Simulation summary

crystal; symmetry; theory; transverse speed of sound in a polycrystal [km/s]; elastic Debye temperature [K]
PtNiCo8Ir4; C2, no. 5; PET-OMat-S (machine-learned potential); 2.828; 402.8